DFT results

Calculations on the barium strontium chloride BaSrCl₄ (P4/mmm) with TPSS (remark: doubtful) yield an electron effective mass of 0.54 m_e.
Calculations on AgLi3H8N4 (I-4) (-1.5% biaxial strain in the (001) plane) with MACE-MPA-0+D3(BJ) (machine-learned potential) yield an E_strain of 0.685 meV per atom and an average in-plane normal stress (+ tensile, − compressive) of -0.852 GPa.
Calculations on Mg₄SSe₃ (Pm) (-2.4% uniaxial strain along [001]) with HSE06@PBE yield a calculated minimum direct band gap of 3.693 eV.
With DFT-PBE, we obtain for the lead tin titanium oxide Pb₂SnTiO₆ (P4mm) an electron effective mass of 0.46 m_e.